Computed values

Formula; Symmetry; Case; Theory; Remark; Result
Pt; Fm-3m; unsupported Ø 0.58 nm nanowire with [111] axial orientation, made, 12 atoms per repeat, 300 K, current along the wire; RPBE on rescaled PBEsol geometries; "not checked against measurements; its moments gain little, and may vanish with more k-points"; "conductance in the ballistic limit (Fermi energy shifted by -0.2 eV) 3.62 G₀; conductance in the ballistic limit (Fermi energy shifted by -0.1 eV) 4.50 G₀; conductance in the ballistic limit (Fermi energy shifted by +0.1 eV) 3.99 G₀; conductance in the ballistic limit (Fermi energy shifted by +0.2 eV) 4.04 G₀"
RhSi; P2_13; unsupported Ø 0.86 nm nanowire with [110] axial orientation, made, 30 atoms per repeat, as Rh15Si15, 300 K, current along the wire; RPBE on rescaled r²SCAN geometries; "not checked against measurements; functionals differ widely on its moments; the k-mesh may miscount a channel"; "conductance in the ballistic limit (Fermi energy shifted by -0.2 eV) 1.62 G₀; conductance in the ballistic limit (Fermi energy shifted by -0.1 eV) 0.945 G₀; conductance in the ballistic limit (Fermi energy shifted by +0.1 eV) 0.783 G₀; conductance in the ballistic limit (Fermi energy shifted by +0.2 eV) 1.49 G₀"
NbP; I4_1md; unsupported Ø 1.25 nm nanowire with [110] axial orientation, made, 36 atoms per repeat, as Nb18P18, 300 K, current along the wire; PBEsol on rescaled r²SCAN geometries; "not checked against measurements; partly reconstructed from the ideal cut; functionals differ widely on its moments; its moments gain little, and may vanish with more k-points; the k-mesh may miscount a channel"; "conductance in the ballistic limit (Fermi energy shifted by -0.2 eV) 3.29 G₀; conductance in the ballistic limit (Fermi energy shifted by -0.1 eV) 2.71 G₀; conductance in the ballistic limit (Fermi energy shifted by +0.1 eV) 2.43 G₀; conductance in the ballistic limit (Fermi energy shifted by +0.2 eV) 3.47 G₀"
ScAl3; Pm-3m; unsupported Ø 1.68 nm nanowire with [111] axial orientation, made, 92 atoms per repeat, as Al69Sc23, 300 K, current along the wire; r2SCAN; "not checked against measurements; the k-mesh may miscount a channel"; "ballistic conductance G_b 5.84 G₀; area-normalized ballistic conductance 0.204 ×10¹⁵ S/m²; ballistic conductance per area normalized to the bulk value 0.374; conductivity normalised by its bulk value at the same constant τ 0.0784"
AlRu; Pm-3m; unsupported Ø 1.33 nm nanowire with [111] axial orientation, made, 54 atoms per repeat, as Al27Ru27, 300 K, current along the wire; r2SCAN; "not checked against measurements; magnetic here, unlike the bulk, perhaps spuriously; functionals differ widely on its moments; the k-mesh may miscount a channel"; "ballistic conductance G_b 10.8 G₀; area-normalized ballistic conductance 0.602 ×10¹⁵ S/m²; ballistic conductance per area normalized to the bulk value 0.434; conductivity normalised by its bulk value at the same constant τ 0.178; majority-spin ballistic conductance fraction G_maj/(G_maj + G_min) 47 %"
Co; P63/mmc; free-standing 0.46 nm diameter [2-1-10] nanowire, 4 atoms per repeat, 300 K, current along the wire; r²SCAN on rescaled PBEsol geometries; not checked against measurements; "ballistic conductance G_b 3.96 G₀; area-normalized ballistic conductance 1.79 ×10¹⁵ S/m²; ballistic conductance per area normalized to the bulk value 1.69; conductivity normalised by its bulk value at the same constant τ 1.78; majority-spin ballistic conductance fraction G_maj/(G_maj + G_min) 38 %"
Nb; Im-3m; unsupported Ø 1.97 nm nanowire with [111] axial orientation, made, 48 atoms per repeat, 300 K, current along the wire; RPBE on rescaled r²SCAN geometries; "not checked against measurements; the k-mesh may miscount a channel"; "conductance in the ballistic limit (Fermi energy shifted by -0.2 eV) 31.7 G₀; conductance in the ballistic limit (Fermi energy shifted by -0.1 eV) 32.7 G₀; conductance in the ballistic limit (Fermi energy shifted by +0.1 eV) 34.5 G₀; conductance in the ballistic limit (Fermi energy shifted by +0.2 eV) 33.4 G₀"
MoSi2; I4/mmm; free-standing 1.26 nm diameter [100] nanowire, 30 atoms per repeat, as Mo10Si20, 300 K, current along the wire; PBEsol + non-self-consistent spin-orbit coupling on rescaled r²SCAN geometries; not checked against measurements; "ballistic conductance G_b 5.26 G₀; area-normalized ballistic conductance 0.327 ×10¹⁵ S/m²; ballistic conductance per area normalized to the bulk value 2.79; conductivity normalised by its bulk value at the same constant τ 1.40"
TaP; I41md; free-standing 0.65 nm diameter [110] nanowire, 10 atoms per repeat, as Ta5P5, 300 K, current along the wire; RPBE on rescaled r²SCAN geometries; "not checked against measurements; partly reconstructed from the ideal cut"; "ballistic conductance G_b 3.52 G₀; area-normalized ballistic conductance 0.803 ×10¹⁵ S/m²; ballistic conductance per area normalized to the bulk value 15.0; conductivity normalised by its bulk value at the same constant τ 15.0"
WC; P-6m2; unsupported Ø 0.61 nm nanowire with [0001] axial orientation, made, 8 atoms per repeat, as W4C4, 300 K, current along the wire; r2SCAN; "not checked against measurements; partly reconstructed from the ideal cut; magnetic here, unlike the bulk, perhaps spuriously; functionals differ widely on its moments"; "conductance in the ballistic limit (Fermi energy shifted by -0.2 eV) 3.25 G₀; conductance in the ballistic limit (Fermi energy shifted by -0.1 eV) 3.49 G₀; conductance in the ballistic limit (Fermi energy shifted by +0.1 eV) 3.69 G₀; conductance in the ballistic limit (Fermi energy shifted by +0.2 eV) 4.34 G₀"
WSi2; I4/mmm; unsupported Ø 0.8 nm nanowire with [100] axial orientation, made, 12 atoms per repeat, as W4Si8, 300 K, current along the wire; PBEsol on rescaled r²SCAN geometries; "not checked against measurements; very sensitive to the Fermi level"; "conductance in the ballistic limit (Fermi energy shifted by -0.2 eV) 4.27 G₀; conductance in the ballistic limit (Fermi energy shifted by -0.1 eV) 3.28 G₀; conductance in the ballistic limit (Fermi energy shifted by +0.1 eV) 3.80 G₀; conductance in the ballistic limit (Fermi energy shifted by +0.2 eV) 2.88 G₀"
PtAl; P213; free-standing 0.59 nm diameter [111] nanowire, 16 atoms per repeat, as Al8Pt8, 300 K, current along the wire; PBEsol on rescaled r²SCAN geometries; "not checked against measurements; partly reconstructed from the ideal cut"; "conductance in the ballistic limit (Fermi energy shifted by -0.2 eV) 1.04 G₀; conductance in the ballistic limit (Fermi energy shifted by -0.1 eV) 0.993 G₀; conductance in the ballistic limit (Fermi energy shifted by +0.1 eV) 1.08 G₀; conductance in the ballistic limit (Fermi energy shifted by +0.2 eV) 2.13 G₀"